Computed values

hydroxylated (101) face of α-cristobalite SiO2 with 4.9 OH nm⁻² present as single silanols, band of the Hf-N stretch of N bonded to two C and Hf (mixed with the rock of CH3 bonded to N; one mode per cell) at the reacting site before the step O-Hf(C5H5)(NMe2)2* → O-HfH(C5H5)(NMe2)* + MeN=CH2 (earlier: HfCp(NMe2)3 binds at O-H and loses NMe2 as HNMe2), in-plane cell area of 1.6 nm² by DFT-PBEsol (remark: not checked against measurements) -> integrated IR absorption intensity per cell, polarised along the surface normal 0.6 km/mol